formula  symmetry  functional  remark  calculated VBM–CBM gap [eV]
YPt2In2  P-3m1  r²SCAN  -  0.0
SnHf3Sr4O12  P-1  HSE  -  5.9
NpCaLi2Se4  P2/m  HSE  -  1.9
C6H10ClN3  C2/c  HSE  -  4.1
V4GdEu3O16  C222  r²SCAN  -  0.6
NiTlAsBr6  P312  HSE  -  2.8
Sc2HoTl3Te6  C2/m  HSE  4f levels left out  0.7
Al3InAu4Ba2  P-4m2  r²SCAN  -  0.0